DFT results

[HSE06 ΔSCF on r2SCAN+rVV10 geometries] fluorinated m-HfO2(-111) at a coverage of 18.3 F atoms nm⁻², Hf atom (in HfI3; bonded to 3 I, and to 3 F of the surface) of reacted HfI4 (split into HfI3 (on F) and I (on Hf)), adsorbed at a surface density of 0.76 × 10¹⁴ per cm² (remark: its lab check passed, but had no case like this; the surface is metastable, as it has a lower form; other products may be lower; less sure for a transition metal in a compound): EB(Hf 4f7/2) − EB(substrate Hf 4f7/2) = -0.73 eV
[B3LYP-D4/C-PCM] first transition state in the aqueous cleavage of the Si-N bond of SiH3-NHSiH3 (a cluster model of hydrogen-rich nitride or polysilazane) by HF with H3O⁺, 3 further explicit waters, etchant at 1 mol/L, its parts already together, associative path; at this point: Si-F forms and H transfer: length of the Si–N bond to the leaving group = 1.912 Å, unsigned wavenumber of the imaginary mode = 185 cm-1, Si···F distance for the bond being formed = 2.205 Å, angle between the forming bond and the leaving-group bond = 172 °
[PBEsol on rescaled r2SCAN geometries] AlNi (space group Pm-3m), V_Ni–N complex, N with 1 Ni and 4 Al neighbors (remark: not checked against measurements): Eb of interstitial N to the vacancy (no ZPE, Eb > 0 for attraction) = 0.95 eV, N–vacancy binding energy (relative to interstitial N, positive for attraction, with r2SCAN ZPE correction) = 0.95 eV
[harmonic transition-state theory on r2SCAN+rVV10//rev-vdW-DF2] CH2CCHCCH* → CHCCHCCH* + H* step on the Si-terminated PtSi(011) slab (axes b < a < c) (remark: the same calculation in rev-vdW-DF2 missed its lab check on barriers): lg(k_fwd/s⁻¹) at 200 °C = -4.5, lg(k_fwd/s⁻¹) at 300 °C = -1.5, lg(k_fwd/s⁻¹) at 400 °C = 0.7, log10 kb (s⁻¹ per site, unit coverages) at 300 °C = -1.9, log10 of the reactive sticking coefficient at 300 °C = 0.0
[DD-PBE0 on HSE06 geometries] ordered Hf0.5Zr0.5O2 (space group Pc), C–H defect pair (C(O)–H(i)), polar orthorhombic phase, Hf and Zr in alternate (001) planes, charge 0, spin 1/2, on the O site with 2 Hf and 1 Zr at a mean 2.11 Å, about C1 symmetry, nucleus: Hf with 6 O at 2.05 to 2.23 Å, 1 C at 2.29 Å and 1 H at 2.48 Å, 2.29 Å from the atom with the most spin (remark: this charge is never the stable one; the isotropic part lacks core polarization): isotropic hyperfine coupling constant of ¹⁷⁷Hf = 103 MHz, dipolar ¹⁷⁷Hf hyperfine coupling constant T (A∥ = a_iso + 2T) = 13.5 MHz
[r2SCAN ΔSCF on r2SCAN+rVV10 geometries] bare RuAl (110) substrate, I atom (in I3Ti; bonded to Ti, and to 2 Ru of the surface; one of 2 alike) of reacted TiI4 (split into I3Ti (on Al and Ru) and I (on Al and Ru)), adsorbed at a surface density of 1.00 × 10¹⁴ per cm² (remark: not checked against measurements; other products may be lower): core-level I 3d5/2 binding-energy shift (relative to I bonded to Ti in gaseous titanium tetraiodide, after adding the adsorbate-free surface's work function) = -1.65 eV, initial-state part of the I 3d5/2 shift (relative to I bonded to Ti in gaseous titanium tetraiodide, after adding the adsorbate-free surface's work function) = 0.55 eV, final-state (screening) part of the I 3d5/2 shift (relative to I bonded to Ti in gaseous titanium tetraiodide, after adding the adsorbate-free surface's work function) = -2.20 eV
[transition-state theory on rev-vdW-DF2//r2SCAN+rVV10] hydroxylated MgO(111), with 13.1 bridging OH per nm², reaction OH* + aniline → NHPh* + H2O (surface group's replacement), 0.91 nm² cell (remark: not checked against measurements; a lower path may exist; the product isn't quite the equation's): log10 k_ads→TS (k in s⁻¹) at 100 °C = -19.1, log10 k_ads→TS (k in s⁻¹) at 200 °C = -12.5, log10 k_ads→TS (k in s⁻¹) at 300 °C = -8.1, log10 k_ads→TS (k in s⁻¹) at 400 °C = -5.1
[PBEsol + defect scattering theory] Cu (space group Fm-3m), substitutional Sc (Sc(Cu)): dilute-limit defect resistivity per at.% = 6.69 μΩ cm per at.%
[r2SCAN+rVV10] H-passivated Si(001)-2×1, band of the rock of SiH2 bonded to two Si (the lower in wavenumber of 2 such; one mode per cell) at the reacting site before the step H* + H* → H2(g) (with one atom from each of two neighbouring top atoms that aren't dimerised (SiH-H and SiH-H); each site atom also has an outer H), 2.4 nm² supercell (remark: not checked against measurements; this method's intensities are noisy on Si and Ge, and weak ones by twofold or more; less sure, as it couples to atoms that were held): infrared intensity I⊥ (per cell, field perpendicular to the surface plane) = 0.0 km/mol
[rev-vdW-DF2] Ni/Si-terminated NiSi(010) surface with an adsorbed OH layer (lattice constants b < a < c), 1.16 nm² surface supercell (remark: not checked against measurements; lies above a mixture of thinner and denser layers in rev-vdW-DF2): ΔEf per adsorbate at 3.5 nm^-2 vs. H2O(g) and H2(g), mean = -1.32 eV, ΔEf per adsorbate at 5.2 nm^-2 vs. H2O(g) and H2(g), mean = -1.34 eV
[HISS] Cl on O's site in amorphous InGaZnO4 of low density (5.53 g/cm³), at an O site originally bonded to Ga at 1.86 Å, Zn at 1.96 Å, In at 2.11 Å (remark: a learned potential made the glass; not checked against measurements; one site in one model): O vacancy filling energy relative to ½Cl2 (q = 0 empty, q = +1 filled, EF at the CBM, negative if exothermic) = -2.53 eV, O vacancy filling energy relative to ½Cl2 (q = +2 empty, q = +1 filled, EF at the CBM, negative if exothermic) = -3.17 eV
[HSE06 hybrid DFT] near-interface Ga dangling bond backed by three N, SiO2 on the polar faces of GaN, 0.7 Å into the GaN from interface 1, the Ga face, (0001), of GaN against SiO2, total charge 0, reaction: Ga• + H2O → Ga-OH + H (remark: one path at one site in one model; the dangling bond's spin starts on another atom; the released atom ends up bonded, not free; not checked against measurements): initial-state energy, EIS, with the lone neutral dangling bond and H2O in the gas phase as the energy zero = -1.25 eV
[rev-vdW-DF2] the reaction SiHN(C(CH3)(NCH3))(CH3)* → Me-amd* + SiH* on Ru(10-11), Me-amd: N,N'-dimethylacetamidinate (remark: not checked against measurements): reaction energy for separately adsorbed reactants and products = -0.57 eV
[r2SCAN ΔSCF] HfO2/SiO2 (both amorphous) between (001)-oriented TiN electrodes with O added at an areal density of 1.7 nm⁻², Ti atom (bonded to 1 O at 1.85 Å and 5 N at 2.12 to 2.25 Å; in the electrode's outer plane against the amorphous SiO2) in a stack (remark: atoms' shifts narrowly missed their lab check; one small model of the interface): Ti 2p3/2 binding energy relative to the Fermi level, calibrated to one measured line = 455.99 eV, shift in Ti 2p binding energy from its average over the electrode's interior titanium atoms = 0.86 eV
[LAK on r2SCAN geometries] a-In-Ga-O (cation ratio In:Ga = 1:2), Ga atom (bonded to 4 O; to 5 O without the defect; 2.11 Å from the defect) at an O vacancy (charge +2; the missing O was bonded to 1 In and 2 Ga; nearest metals Ga at 2.1 Å, In at 2.1 Å, Ga at 2.2 Å, Ga at 2.6 Å and Ga at 3.4 Å) (remark: such values missed their lab check; a learned potential made the glass; includes a lasting rearrangement of the glass): C_Q(⁷¹Ga) = 21.2 MHz
[transition-state theory on optB88-vdW//r2SCAN+rVV10] bare tungsten(110), isopropoxodimethylaluminium adsorbed on a full inhibitor layer of butanethiol (bound by BuSH → C4H9* + S* + ½ H2; 2.7 per nm²), 1.48 nm² surface unit cell (remark: not checked against measurements; with estimated vibrations): Arrhenius E_des for intact molecular desorption at 250 °C = 0.80 eV, log10 k_des (k_des in s⁻¹) for desorption of the intact molecule at 150 °C = 10.3, log10 k_des (k_des in s⁻¹) for desorption of the intact molecule at 250 °C = 12.2
[PBEsol on r2SCAN+rVV10 geometries] V_Ga–O_N complex at the 180° (10-10) domain wall in wurtzite GaN, zigzag inversion domain wall IDB*, charge -2, defect on sites (0.333, 0.667, 0) and (0.333, 0.667, -0.5) of the non-polar prototype cell, one defect in every 99 Å² of wall plane, wall held planar throughout its motion (remark: not checked against measurements): activation energy for motion of an equal area of pristine domain wall = 3.305 eV
[r2SCAN+rVV10] polar orthorhombic (Pca21) HfO2 with Sc on 6.25% of the cation sites and compensating vacancies on 1.56% of the O sites, cell relaxed to zero stress, single Hf30Sc2O63 SQS, all units switched together via the tetragonal structure: anion switching displacement relative to the cations (mean) = 0.543 Å, average dynamical charge per anion along the switching path = -1.95 e
[BEEF-vdW on rev-vdW-DF2 geometries] bare monoclinic ZrO2(-111), ordered monolayer of the carboxylic acid C7H6O2 (R-COOH → RCOO* + H*, R = phenyl, H* on a surface anion), 2.25 molecules per nm², 1 per cell (remark: not checked against measurements): average reaction energy per adsorbate (uncoated surface and gas as reference, negative = favourable) = -2.11 eV
[r2SCAN meta-GGA] amorphous In-Ga-Zn-O (In:Ga:Zn = 1:1:2), Ga atom (bonded to 4 O at 1.81 to 1.89 Å) (the higher in coupling of 2 such), pristine structure from quench run 1 (remark: such values missed their lab check; a learned potential made the glass): C_Q(⁷¹Ga) = 21.3 MHz, quadrupolar asymmetry parameter ηQ = 0.66
[transition-state theory on r2SCAN+rVV10] amorphous Ta2O5 with 4.7 OH per nm², reaction BuPO3H2 → O2P(OH)Bu* + H* (by O-H scission; BuPO3H2 = butylphosphonic acid), 1.27 nm² cell, gas at 10 Pa (remark: this method missed its lab check on sticking probabilities; one patch of a glass that a learned potential made; the product can fall back, so it assumes a further step that takes 1 s; the slab has a lower form; with estimated vibrations): log₁₀ of the net reaction rate per surface site (s⁻¹) at 150 °C, side reactions ignored = -3.4, log₁₀ of the net reaction rate per surface site (s⁻¹) at 250 °C, side reactions ignored = -2.7, log₁₀ of the net reaction rate per surface site (s⁻¹) at 350 °C, side reactions ignored = -2.2, log₁₀ of the net reaction rate per surface site (s⁻¹) at 450 °C, side reactions ignored = -3.1
[r2SCAN+rVV10] clean InN(10-10), reaction Mg(C5H5)2(g) → MgC5H5* + C5H5* (dissociative adsorption; MgC5H5 goes to the N atom and C5H5 to the In atom) at two bonded surface atoms (bare In and bare N), 1.61 nm² cell (remark: not checked against measurements): energy of the product relative to the separated reactants = -2.71 eV
[optB88-vdW] BuSH adsorbed on bare C54-TiSi2(001), molecular adsorption, coverage 0.64 nm⁻² (remark: not checked against measurements; the thin slab distorts; the surface is metastable, as it has a lower form): electronic adsorption energy ΔE_ads, exothermic negative = -1.48 eV
[ωB97M-V//ωB97X-D3(BJ)] the gas-phase dissociative ionization e⁻ + AlMe3(SMe2) → AlMe2(SMe2) + CH3⁺ + 2 e⁻ (remark: not checked against measurements): Eth (thermochemical, 0 K) = 13.48 eV